Computed values

Ta₂CoRu (#225) by r2SCAN => shear elastic modulus 71 GPa, Young's modulus 193 GPa
Pd5ZnSe (P4/mmm) by r2SCAN => crystal elongation from the Wulff construction 1, degree of flatness of the equilibrium particle shape 1.21, ⟨γ⟩_Wulff 1.15 J/m2, ΔEf (5 nm particle) -0.199 eV per atom, particle sphericity from the Wulff construction 0.94, area fraction of {001} facets in the Wulff shape 17 %